Calculated properties

When an unsupported 6-cation-layer (010) slab cleaved from ferroelectric o-ZrO2 (Pca21) (P ∥ c, 1 × (O → 2 F) per face, 27 Å² cell) is calculated with r2SCAN+rVV10 (remark: the same calculation in HSE06 missed its lab check; the k-mesh can miss a band edge), the ionisation energy (from the bulk band edge, mean of both faces) is 8.86 eV.